DFT results

reaction NiCp(NO)(g) + 2 SiH3N(CH3)2(g) → NiSi2(s) + CpH(g) + 2 CH3NCH2(g) + H2(g) + NH3(g) + H2O(g) by optB88-vdW//rev-vdW-DF2 (remark: this method missed its lab check, putting depositions too far uphill) -> electronic reaction energy ΔEr -1.33 eV, free energy change of the reaction at 200 °C, 1 bar of each gas -3.18 eV, free energy change of the reaction at 300 °C, 1 bar of each gas -3.58 eV, free energy change of the reaction at 400 °C, 1 bar of each gas -3.97 eV
reaction CoCp(CO)2(g) + SiHCl3(g) + 3/2 H2(g) → CoSi(s) + CpH(g) + 2 CO(g) + 3 HCl(g) by optB88-vdW//rev-vdW-DF2 (remark: this method missed its lab check, putting depositions too far uphill) -> electronic reaction energy ΔEr 3.02 eV, free energy change of the reaction at 200 °C, 1 bar of each gas 1.23 eV, free energy change of the reaction at 300 °C, 1 bar of each gas 0.87 eV, free energy change of the reaction at 400 °C, 1 bar of each gas 0.51 eV
reaction of 1 mol of Rh(CH2CHCH2)(CO)2 gas with 1/4 mol of O2 gas yielding 1 mol of solid Rh, 5/6 mol of CH3CHCH2 gas and 5/2 mol of CO gas by optB88-vdW//rev-vdW-DF2 (remark: this method missed its lab check, putting depositions too far uphill) -> electronic reaction energy ΔEr 0.28 eV, free energy change of the reaction at 200 °C, 1 bar of each gas -1.26 eV, free energy change of the reaction at 300 °C, 1 bar of each gas -1.55 eV, free energy change of the reaction at 400 °C, 1 bar of each gas -1.84 eV
reaction 9/2 Mo(s) + N2O(g) → 2 Mo2N(s) + 1/2 MoO2(s) by RPBE//rev-vdW-DF2 (remark: not checked against measurements) -> electronic reaction energy ΔEr -3.87 eV, free energy change of the reaction at 200 °C, 1 bar of each gas -3.09 eV, free energy change of the reaction at 300 °C, 1 bar of each gas -2.92 eV, free energy change of the reaction at 400 °C, 1 bar of each gas -2.76 eV
reaction 1/2 [Cu(Me-amd)]2(g) + [AlCl3]2(g) + 5/2 H2(g) → CuAl2(s) + CH3CHNCH3(g) + HCN(g) + 6 HCl(g), Me-amd: N,N'-dimethylacetamidinate by RPBE//rev-vdW-DF2 (remark: this method missed its lab check, putting depositions too far uphill) -> electronic reaction energy ΔEr 7.22 eV, free energy change of the reaction at 200 °C, 1 bar of each gas 3.99 eV, free energy change of the reaction at 300 °C, 1 bar of each gas 3.38 eV, free energy change of the reaction at 400 °C, 1 bar of each gas 2.77 eV
gas-to-solid reaction forming one Mo(s) from MoCl5(g) and 5/2 HCHO(g), with 5/2 CO(g) and 5 HCl(g) as by-products by RPBE//rev-vdW-DF2 (remark: this method missed its lab check, putting depositions too far uphill) -> electronic reaction energy ΔEr 1.36 eV, free energy change of the reaction at 200 °C, 1 bar of each gas -1.56 eV, free energy change of the reaction at 300 °C, 1 bar of each gas -2.08 eV, free energy change of the reaction at 400 °C, 1 bar of each gas -2.60 eV
gas-to-solid reaction forming one MoSi2(s) from MoCl5(g) and 13/12 Si3H8(g), with 5/4 SiCl4(g) and 13/3 H2(g) as by-products by RPBE//rev-vdW-DF2 (remark: this method missed its lab check, putting depositions too far uphill) -> electronic reaction energy ΔEr -4.57 eV, free energy change of the reaction at 200 °C, 1 bar of each gas -6.11 eV, free energy change of the reaction at 300 °C, 1 bar of each gas -6.39 eV, free energy change of the reaction at 400 °C, 1 bar of each gas -6.68 eV
reaction IrH(PF3)4(g) + 9/4 O2(g) → Ir(s) + 4 POF3(g) + 1/2 H2O(g) by r2SCAN+rVV10//rev-vdW-DF2 (remark: this method missed its lab check, putting depositions too far uphill) -> electronic reaction energy ΔEr -10.71 eV, free energy change of the reaction at 200 °C, 1 bar of each gas -11.32 eV, free energy change of the reaction at 300 °C, 1 bar of each gas -11.46 eV, free energy change of the reaction at 400 °C, 1 bar of each gas -11.59 eV
gas-to-solid reaction forming one TaSi2(s) from TaBr5(g) and 9/4 Si2H6(g), with 5/2 SiBr2(g) and 27/4 H2(g) as by-products by optB88-vdW//rev-vdW-DF2 (remark: this method missed its lab check, putting depositions too far uphill) -> electronic reaction energy ΔEr 1.93 eV, free energy change of the reaction at 200 °C, 1 bar of each gas -1.78 eV, free energy change of the reaction at 300 °C, 1 bar of each gas -2.47 eV, free energy change of the reaction at 400 °C, 1 bar of each gas -3.17 eV
reaction Ru(tmm)(CO)3(g) + 2 N2H4(g) → Ru(s) + 4 HCN(g) + 3 CO(g) + 5 H2(g), tmm: trimethylenemethane by RPBE//rev-vdW-DF2 (remark: this method missed its lab check, putting depositions too far uphill) -> electronic reaction energy ΔEr 6.13 eV, free energy change of the reaction at 200 °C, 1 bar of each gas -1.39 eV, free energy change of the reaction at 300 °C, 1 bar of each gas -2.65 eV, free energy change of the reaction at 400 °C, 1 bar of each gas -3.91 eV
reaction 4/3 Al(N(CH3)2)3(g) + 1/2 [RhCl(PF3)2]2(g) → RhAl(s) + 1/3 AlCl3(g) + 2 PF3(g) + 4 CH3NCH2(g) + 2 H2(g) by RPBE//rev-vdW-DF2 (remark: this method missed its lab check, putting depositions too far uphill) -> electronic reaction energy ΔEr 2.48 eV, free energy change of the reaction at 200 °C, 1 bar of each gas -3.12 eV, free energy change of the reaction at 300 °C, 1 bar of each gas -4.10 eV, free energy change of the reaction at 400 °C, 1 bar of each gas -5.09 eV
reaction Ti(N(CH3)2)3Cp(g) + 1/2 [AlI3]2(g) + 7/2 H2(g) → TiAl(s) + CpH(g) + 3 HN(CH3)2(g) + 3 HI(g) by RPBE//rev-vdW-DF2 (remark: this method missed its lab check, putting depositions too far uphill) -> electronic reaction energy ΔEr 3.44 eV, free energy change of the reaction at 200 °C, 1 bar of each gas 1.89 eV, free energy change of the reaction at 300 °C, 1 bar of each gas 1.52 eV, free energy change of the reaction at 400 °C, 1 bar of each gas 1.18 eV